{"formula": "ZrAuIn", "sg": "P63/mmc", "case": "(11-20) surface, 7.2 Å film", "xc": "DFT (r2SCAN)", "E_vac − EF [eV]": 4.28}
{"formula": "Ga3AlAs2Sb2", "sg": "#5", "case": "Sn(Ga) (site 2 of 2), 1 in 12", "xc": "hybrid DFT (HSE06)", "remark": "doubtful: it includes the strain energy of another functional's geometry", "substitutional energy [eV]": 1.50}
{"formula": "Ti2TaNbC4", "sg": "#99", "xc": "hybrid DFT (HSE06)", "average DOS within approximately ±0.2 eV of the Fermi level [states/eV per atom]": 0.201}
{"formula": "MnFe2Ga", "sg": "#225", "case": "(110) face, 4.0 Å film", "xc": "DFT (r2SCAN)", "remark": "not the ground state; doubtful: it includes the strain energy of another functional's geometry", "E_surf [J/m2]": 2.05}